## bare Co(0001), surface Co atom (bonded to 9 Co, and to O of the adsorbate; 0.1 Å above the adsorbate-free surface's top heavy atom; one of 3 alike) beside intact adsorbed OH, coverage 1.19 per nm²
r2SCAN ΔSCF on r2SCAN+rVV10 geometries results
remark: about the mean of a spin-split line
core-level Co 2p3/2 binding-energy shift (relative to the substrate's own line): -0.09 eV
initial-state part of the Co 2p3/2 shift (relative to the substrate's own line): -0.14 eV
final-state (screening) part of the Co 2p3/2 shift (relative to the substrate's own line): 0.05 eV